compound  symmetry  system  method  remark  result
ordered CdS₀.₆Te₀.₄  No. 119  -  r2SCAN meta-GGA  -  enthalpy of formation -0.69 eV per atom
MgHgCdS3  Imm2  on the lattice of MgHgZnS3  r2SCAN meta-GGA  without LO-TO splitting  ω_max(Γ) 405 cm^-1